First-principles data

formula & space group & case & theory & remark & result \\
\hline
regular Si atom (as a self-trapping site) near the interface of HfO2/SiO2 on Si0.75Ge0.25(001) strained to Si & - & 0.9 Å into the amorphous SiO2 from interface 3, the second interface of SiO2 with HfO2, at a site bonded to 4 O & HISS & one site in one model; shallow levels aren't counted & stable charge state q for E$_F$ anywhere in the Si$_{0.75}$Ge$_{0.25}$ band gap 0.00 e \\
Ta$_2$N & P$\bar{3}$m1, No. 164 & randomly distributed substitutional B on N sites, 12.1 defects per 100 lattice sites, i.e. 36% of the N sublattice & r2SCAN on PBEsol geometries & - & approximate percentage of the projected density of states at E$_F$ on Ta atoms 97 %; approximate percentage of the projected density of states at E$_F$ on N atoms 2 %; approximate percentage of the projected density of states at E$_F$ on B atoms 1 % \\